Computed values

ωB97M-V/C-PCM//B3LYP-D4 run on the aqueous cleavage of the Si-Si bond of SiH2F-SiH3 (a cluster model of silicon) by acid hydrolysis with H3O⁺, 3 further explicit waters, etchant at 1 mol/L, associative path (remark: this method missed its lab check; probably too high, as the hydronium must stay beside the bond) finished: Gibbs free energy of the reactant complex relative to the separated reactants at 25 °C = 42.8 kJ mol⁻¹, Gibbs free energy of the intermediate (adduct) relative to the separated reactants at 25 °C = 60.6 kJ mol⁻¹, ΔG‡ of TS2 for Si–Si scission with 2 H transfers at 25 °C, measured from the separated reactants = 176.9 kJ mol⁻¹, Gibbs free energy change from the separated reactants to the product complex at 25 °C = -56.6 kJ mol⁻¹
ωB97M-V/SMD//B3LYP-D4 run on Mo-O bond breaking by OH⁻(aq) in MoO3 modeled as a MoO2(OH)-OMoO2OH cluster, 4 further explicit waters, etchant at 1 mol/L, hydrolysis (remark: this method missed its lab check; includes the metal's uptake of water; the metal may hold too few waters; forms with a further bridge, which can be much lower, were left out) finished: Gibbs free energy of the reactant complex relative to the separated reactants at 25 °C = -93.7 kJ mol⁻¹, activation free energy ΔG‡ for breaking the Mo-O bond at 25 °C (referenced to infinitely separated reactants) = -55.6 kJ mol⁻¹, Gibbs free energy change from the separated reactants to the product complex at 25 °C = -72.3 kJ mol⁻¹
r2SCAN-D4/SMD//B3LYP-D4 run on cleavage of the Al–P bond by HBr in water for the Al(OH)2(H2O)-PH2 cluster model of AlP, 3 further explicit waters, etchant at 1 mol/L, its parts already together, a path on which the metal first binds the new group (remark: this method missed its lab check; includes the metal's uptake of water; the metal may hold too few waters) finished: Gibbs free energy of the reactant complex relative to the separated reactants at 25 °C = -26.8 kJ mol⁻¹, free energy of TS1 (H transfer) relative to isolated reactants at 25 °C = 1.8 kJ mol⁻¹, ΔG(INT1) relative to the separated reactants, bond intact and no new ligand but water on the metal, 25 °C = -77.7 kJ mol⁻¹, G(TS2) − ΣG(isolated reactants) for the Al–Br bond-forming step at 25 °C = -37.2 kJ mol⁻¹, Gibbs free energy change at 25 °C from the separated reactants to the second intermediate, with the bond intact and a new non-water ligand on the metal center = -55.1 kJ mol⁻¹, Gibbs free energy change from the separated reactants to the product complex at 25 °C = -86.2 kJ mol⁻¹
LC-ωPBE-D3(BJ)/SMD//B3LYP-D4 run on Si-Ge bond breaking by OH⁻(aq) in SiGe modeled as a Si(GeH3)(OH)2-GeH3 cluster, 4 further explicit waters, etchant at 1 mol/L, associative path (remark: this method missed its lab check) finished: Gibbs free energy of the reactant complex relative to the separated reactants at 25 °C = -16.8 kJ mol⁻¹, activation free energy from the separated reactants to the first transition state (Si–O bond formation) at 25 °C = 44.4 kJ mol⁻¹, free energy of intermediate 1 (adduct) at 25 °C with respect to the separated reactants = 16.6 kJ mol⁻¹, ΔG(separated reactants → Int2) at 25 °C, with the bond cleaved and a new substituent on the central atom = -19.1 kJ mol⁻¹, free energy of the third activated complex (H transfer) relative to the sum of the individual reactant free energies at 25 °C = -14.0 kJ mol⁻¹, Gibbs free energy change from the separated reactants to the product complex at 25 °C = -100.1 kJ mol⁻¹
LC-ωPBE-D3(BJ)/SMD//B3LYP-D4 run on aqueous cleavage of the Si-O bond of SiF-O at a corner of the prism Si6O9, on the edge between its two triangles, whose other corners bear H (a cluster model of SiO2) by water (helped by H3PO4), 3 further explicit waters, etchant at 1 mol/L, associative path (remark: this method missed its lab check) finished: Gibbs free energy of the reactant complex relative to the separated reactants at 25 °C = 27.3 kJ mol⁻¹, activation free energy from the separated reactants to the first transition state (Si–O bond formation) at 25 °C = 52.9 kJ mol⁻¹, free energy of intermediate 1 (adduct) at 25 °C with respect to the separated reactants = 43.3 kJ mol⁻¹, relative Gibbs energy of TS2 (hydrogen transfer, 25 °C, separated reactants as zero) = 50.3 kJ mol⁻¹, second-intermediate free energy referenced to the free reactants (adduct, 25 °C) = 40.3 kJ mol⁻¹, Gibbs energy ΔG at 25 °C of the third TS referenced to the separated reactants (Si–O bond rupture accompanied by 2 hydrogen transfers) = 62.6 kJ mol⁻¹
LC-ωPBE-D3(BJ)/SMD//B3LYP-D4 run on aqueous cleavage of the Si-O bond of Si(OH)2F-OH by HF2⁻ with NH4⁺, 3 further explicit waters, etchant at 1 mol/L, its parts already together, associative path (remark: this method missed its lab check) finished: Gibbs free energy of the reactant complex relative to the separated reactants at 25 °C = 5.6 kJ mol⁻¹, Gibbs free energy of the first transition state (Si-F bond formation and H transfer) relative to the separated reactants at 25 °C = 35.1 kJ mol⁻¹, free energy of intermediate 1 (adduct) at 25 °C with respect to the separated reactants = 10.2 kJ mol⁻¹, second-intermediate free energy referenced to the free reactants (adduct, 25 °C) = 21.3 kJ mol⁻¹, G(TS3, Si-O breaking) − ΣG(isolated reactants) at 25 °C = 34.7 kJ mol⁻¹, Gibbs free energy change from the separated reactants to the product complex at 25 °C = -6.4 kJ mol⁻¹
ωB97M-V/C-PCM//B3LYP-D4 run on aqueous HfF3-OHf(OH)3 + F⁻ reaction (Hf–O cleavage, HfO2 cluster model), 3 further explicit waters, etchant at 1 mol/L, a path on which the metal first binds the new group (remark: this method missed its lab check; includes the metal's uptake of water; the metal may hold too few waters; forms with a further bridge, which can be much lower, were left out) finished: Gibbs free energy of the reactant complex relative to the separated reactants at 25 °C = -153.7 kJ mol⁻¹, activation free energy from the separated reactants to the first transition state (Hf–F bond formation) at 25 °C = -123.9 kJ mol⁻¹, ΔG(INT) relative to isolated reactants (bond unbroken, new metal-bound group other than H₂O, T = 25 °C) = -233.4 kJ mol⁻¹, Gibbs energy of the Hf–O cleavage transition state (TS2) at 25 °C measured from the reactants at infinite separation = -152.1 kJ mol⁻¹, Gibbs free energy change from the separated reactants to the product complex at 25 °C = -180.5 kJ mol⁻¹
ωB97M-V/C-PCM//B3LYP-D4 run on the aqueous cleavage of the Hf-N bond of Hf(OH)3-NH2 (a cluster model of the oxidised surface of a nitride of Hf) by F⁻, 3 further explicit waters, etchant at 1 mol/L, a path on which the metal first binds the new group (remark: this method missed its lab check; includes the metal's uptake of water; the metal may hold too few waters) finished: Gibbs free energy of the reactant complex relative to the separated reactants at 25 °C = -121.1 kJ mol⁻¹, activation free energy from the separated reactants to the first transition state (Hf–F bond formation) at 25 °C = -88.4 kJ mol⁻¹, ΔG(INT) relative to isolated reactants (bond unbroken, new metal-bound group other than H₂O, T = 25 °C) = -162.5 kJ mol⁻¹, Gibbs energy of the Hf–N cleavage transition state (TS2) at 25 °C measured from the reactants at infinite separation = -109.3 kJ mol⁻¹, Gibbs free energy change from the separated reactants to the product complex at 25 °C = -139.2 kJ mol⁻¹